{"formula": "bare (110) face of tungsten", "case": "reaction MoCl5 → MoCl4* + Cl* at a full inhibitor layer of trimethoxy(propyl)silane (bound by Si(nPr)(OMe)3 → SiC5H13O2* + CH2O* + ½ H2; 2.0 per nm²), A = 1.48 nm², P = 10 Pa", "xc": "transition-state theory on rev-vdW-DF2//r2SCAN+rVV10", "remark": "not checked against measurements; an unconfirmed saddle; the reference layer relaxed to a lower form; with estimated vibrations", "Arrhenius activation energy of the reaction from the adsorbed state (400 °C) [eV]": 0.85, "log10 of the rate constant of the reaction from the adsorbed state in s⁻¹ (400 °C)": 6.9, "log10 of the reverse rate constant in s⁻¹ (400 °C)": 9.9, "log10 of the forward rate per site in s⁻¹, ignoring the reverse reaction (400 °C)": 4.1}
{"formula": "zincblende aluminum arsenide", "sg": "F-43m, No. 216", "case": "Mn incorporated on the Al sublattice (Mn_Al), under the most favourable growth conditions for the dopant, Δμ_Mn = -0.51 eV and Δμ_Al = -0.73 eV relative to the elemental phases", "xc": "r2SCAN with HSE06 band edges", "remark": "a lower state may be missing; the defect may not keep this charge in a larger cell; not checked against measurements", "formation energy with Fermi level at valence band top (charge +2) [eV]": 1.48}
{"formula": "N_O at the 180° domain wall on (010) in polar orthorhombic Hf0.5Zr0.5O2 (space group Pca2_1)", "case": "with the tetragonal pattern reversed and the polar layers in register, which is locally Pbca, cations ordered in planes that alternate along c, charge -1, defect at (0.25, 0.75, 0.25) of the non-polar parent's cell, 3-fold O site, one defect per 53 Å² of wall", "xc": "LDA on r2SCAN+rVV10 geometries", "remark": "not checked against measurements; uncorrected for its images' field, which can attract the wall", "binding energy to the wall (positive if they attract) [eV]": 0.042, "size of its energy difference between the two domains [eV]": 0.001}
{"formula": "CH4 on Si-terminated NbSi2(10-12)", "xc": "optB88-vdW//rev-vdW-DF2", "remark": "the same calculation in rev-vdW-DF2 missed its lab check on binding energies", "harmonic free energy of adsorption at 10 Pa (200 °C) [eV]": 0.63, "harmonic free energy of adsorption at 10 Pa (300 °C) [eV]": 0.78, "harmonic free energy of adsorption at 10 Pa (400 °C) [eV]": 0.93}
{"formula": "vapor-phase ligand metathesis of TaBr5 with Al(CH3)2Cl giving TaBr4Cl and Al(CH3)2Br", "xc": "ωB97X-D3(BJ)", "reaction entropy at 298 K and 1 bar [J/(mol K)]": 7.0, "zero-point contribution to the reaction enthalpy [kJ/mol]": 0.4}
{"formula": "SiBrI2 + H⁻ channel of DEA to gaseous SiHBrI2", "xc": "B2GP-PLYP-D3(BJ)//ωB97X-D3(BJ)", "remark": "not checked against measurements", "thermochemical threshold energy at 0 K [eV]": 2.96}
{"formula": "boron ingress at the stepped (321) face of molybdenum", "case": "1.8 B atoms/nm², from the lowest-energy site within 2.15 Å below the surface to the lowest-energy site at a depth of 2.15–4.3 Å", "xc": "rev-vdW-DF2 + harmonic transition-state theory", "remark": "not checked against measurements", "log10 of the rate constant in s⁻¹ (200 °C)": -7.3, "log10 of the rate constant in s⁻¹ (300 °C)": -3.7, "log10 of the rate constant in s⁻¹ (400 °C)": -1.2}
{"formula": "clean bixbyite In2O3(111) surface", "case": "C atom (in C2H3O2; bonded to 3 H and C) of reacted acetic acid (split into C2H3O2 (on In) and H (on O)), 0.56 nm⁻² coverage", "xc": "HSE06 ΔSCF on r2SCAN+rVV10 geometries", "remark": "not checked against measurements; other products may be lower", "core-level C 1s binding-energy shift (relative to C bonded to 3 H and C in gaseous AcOH) [eV]": -0.83}
{"formula": "W(CO)6 adsorbed on the hydroxylated (10-10) surface of wurtzite ZnO carrying 3.0 terminal OH, 3.0 bridging OH and 3.0 H2O per nm²", "case": "0.75 intact molecules per nm²", "xc": "r2SCAN+rVV10", "shortest nonbonded distance from adsorbate O to surface Zn [Å]": 3.25}
{"formula": "a-In-Zn-O (cation ratio In:Zn = 1:1)", "case": "O atom (bonded to 2 In and 2 Zn at 1.92 to 2.49 Å), quenched structure 3, no defects", "xc": "LAK on r2SCAN geometries", "remark": "such values missed their lab check; a learned potential made the glass", "quadrupole coupling C_Q of ¹⁷O [MHz]": 1.33}
{"formula": "phosphosilicate glass (P/Si molar ratio 0.125, simulated as Si32P4O74)", "case": "one Ne atom, at the migration bottleneck of one glass model, inside a ring with 10 Si, 1 P and 11 O members, centred 2.21 Å from the nearest atom before gas insertion, tightest contact 2.41 Å from guest Ne to host O", "xc": "rev-vdW-DF2 on r2SCAN+rVV10 geometries", "remark": "not checked against measurements; the glass is a bond-switching model", "barrier to permeation (highest point of the easiest path through the glass, relative to the free gas) [eV]": 0.44, "barrier to diffusion (highest point of the easiest path through the glass, relative to the lowest site) [eV]": 0.55}
{"formula": "H loss from adsorbed NH3 to give NH2* and H* on Ru(0001) after preadsorption of 1.3 C5H5 per nm²", "case": "1.59 nm² surface supercell", "xc": "optB88-vdW//rev-vdW-DF2", "remark": "the same calculation in rev-vdW-DF2 missed its lab check on clean surfaces' barriers; any barrier to entering the layer is left out", "energy of the transition state relative to the gas-phase reactant [eV]": 0.20}
{"formula": "the reaction SiCl* → Cl* + Si* on Si-terminated HfSi(210) (axes b < c < a)", "xc": "harmonic transition-state theory on optB88-vdW//rev-vdW-DF2", "remark": "the same calculation in rev-vdW-DF2 missed its lab check on barriers", "log10 of the forward rate constant in s⁻¹ (200 °C)": 11.0, "log10 of the forward rate constant in s⁻¹ (300 °C)": 11.3, "log10 of the forward rate constant in s⁻¹ (400 °C)": 11.6, "log10 of the backward rate constant in s⁻¹ (300 °C, per site at unit coverages)": 6.9}
{"formula": "O vacancy with added 2 H near the interface of HfO2/SiO2 on Si0.75Ge0.25(001) strained to Si", "case": "interface 1: top Si0.75Ge0.25(001) face/a-SiO2, site 0.1 Å into the SiO2", "xc": "HSE06", "remark": "one site in one model", "net spin moment (charge state 0) [μB]": 0.00}
{"formula": "Nb on Hf's site beside a vacancy of S in free-standing monolayer 1T-HfS2", "xc": "HSE06", "remark": "depends on the cell's size; not checked against measurements", "formation energy when neutral (from bcc Nb, hcp Hf and α-S) [eV]": 5.40}
{"formula": "amorphous Si3N4 with 4.3 NH2 and 4.3 NH per nm²", "case": "reaction Mo(CO)6 → Mo(CO)5* + CO at a full inhibitor layer of butyltrihydroxysilane (bound by Si(nBu)(OH)3 + NH2* → SiC4H11O3* + NH3; 3.4 per nm²), less one molecule per cell,, 1.16 nm² cell", "xc": "HSE06-D3(BJ)//r2SCAN+rVV10", "remark": "not checked against measurements; from a constrained structure, not a true saddle; its edge-sharing tetrahedra may be unusually reactive; one patch of a glass that a learned potential made; the reference layer relaxed to a lower form; the slab has a lower form", "transition-state energy (relative to the separated reactants) [eV]": 0.81, "activation barrier (from the adsorbed state) [eV]": 1.68, "shift of the transition-state energy by the inhibitor (inhibited less uninhibited surface, each at its best site) [eV]": 0.33}